First-principles data

magnesium mercury sulfide (MgHgS2) in P3m1, +1.5% uniaxial strain parallel to [1-100]
functional: HSE06
lowest optical phonon at the zone centre (negative if imaginary): 25.72 cm⁻¹

hafnium zirconium nitride (HfZr5N6) in P4/mmm
functional: WC
density of states within about 0.4 eV of the Fermi level: 0.316 states/eV per atom

zirconium cadmium nitride (Zr2CdN) in Cmcm
functional: PBEsol
remark: without LO-TO splitting
highest zone-center phonon frequency: 540 cm⁻¹

MgCd2SSe2 in Immm
functional: PET-MAD-S 1.6 (machine-learned potential)
bulk modulus: 70 GPa

La6Tl4AlGa intermetallic in C2/m
functional: HSE03
calculated band gap: 0.00 eV

InScTi2Ag2 intermetallic in I4mm
functional: SevenNet-0 (machine-learned potential)
volume: 19.4 Å³ per atom

PbSi3CGe3 in Pmm2, +3.6% (100) biaxial strain, out-of-plane dimension fixed
functional: PBEsol
density of states within about 0.2 eV of the Fermi level: 0.045 states/eV per atom
energy relative to the unstrained cell: 29.92 meV/atom
mean in-plane stress, positive in tension: 5.997 GPa

Zr2MoMg intermetallic in P4/mmm
functional: SCAN
volume: 20.5 Å³ per atom

Mg2Sc6NO in Fm-3m
functional: LDA
remark: doubtful: the average over energy may be far from the value at the Fermi level itself, and can even change the other way
density of states within about 0.2 eV of the Fermi level: 0.880 states/eV per atom

CaPdAl intermetallic in P4/nmm
functional: LDA
volume: 20.2 Å³ per atom

Hf3C2F in P-3m1, at the lattice parameters of Hf3C2N
functional: SevenNet-0 (machine-learned potential)
remark: without LO-TO splitting
highest zone-center phonon frequency: 586 cm⁻¹

BeCN2 in I-4m2
functional: r2SCAN
lattice constant a: 2.970 Å
lattice constant c: 8.571 Å
density: 2.154 g/cm³
mean distance to the nearest neighbour: 1.352 Å

Mg3Hf2ZrPd6 intermetallic in Immm
functional: r2SCAN
formation energy: -0.71 eV per atom

Cr2Ni intermetallic in Fmmm, at the lattice parameters of Nb2Ni
functional: PBEsol
lowest optical phonon at the zone centre (negative if imaginary): -114.3 cm⁻¹

Hg3Zn3SeTe5 in P3m1, at 1.5 GPa
functional: MACE-MPA-0 (machine-learned potential)
volume: 31.2 Å³ per atom

Hg2SeTe in R3m
functional: HSE06
calculated band gap: 0.00 eV